DFT results

Q: What does rev-vdW-DF2 on r2SCAN+rVV10 geometries give for the reaction P=O + NH3 → P(NH2)-OH of one molecule with one P=O bond in glassy phosphosilicate network of composition Si32P4O74 with 0.125 P atoms per Si (at one typical double bond, 1.46 Å long, between O bonded to 1 P in all and the attacked P, whose O ligands lie at 1.46, 1.55, 1.57 and 1.58 Å) (remark: barely checked against measurements; the glass is a bond-switching model; probably about 0.2 eV too low, to judge by coupled cluster on molecules)?
A: The transition-state energy (relative to the free gas and the empty glass) is 1.39 eV.

Q: What does optB88-vdW//r2SCAN+rVV10 give for the reaction [C2H3O2]* + Ru(EtCp)2 → EtCp* + [C2H3O2]Ru(EtCp) (Ru(EtCp)2 = bis(ethylcyclopentadienyl)ruthenium) at a full inhibitor layer of acetic acid (bound by AcOH + OH* → C2H3O2* + H2O; 0.7 per nm²) on methylated amorphous SiO2 with 2.8 × 10¹⁴ Si-CH3/cm² and 1.4 × 10¹⁴ OH/cm² (SiOCH model) (1.45 nm² periodic slab model) (remark: not checked against measurements; a higher saddle may lie on the way; from a constrained structure, not a true saddle; one patch of a glass that a learned potential made; the slab may have a lower form)?
A: The transition-state energy (relative to the separated reactants) is 2.06 eV and the activation barrier (from the adsorbed state) is 3.01 eV.